Simulation summary

We ran r2SCAN+U on TlW2MoO8 (P-3m1) and found that its W–O nearest-neighbor distance is 1.74 angstrom, its Mo–O nearest-neighbor distance is 2.09 angstrom and its Tl–O nearest-neighbor distance is 2.97 angstrom.